According to DFT-PBEsol, Ga4Zr4TiHf [P4/m, no. 83] has a ΔH_mix relative to HfZr2Ga2 (P4/mbm) and TiZr2Ga2 (P4/mbm) of 2.577 meV/atom, a Poisson's ratio (Voigt–Reuss–Hill average) of 0.244, a vL (polycrystal) of 5.424 km s⁻¹, a polycrystalline transverse sound velocity of 3.155 km s⁻¹ and a Debye characteristic temperature from elastic data of 392.1 K.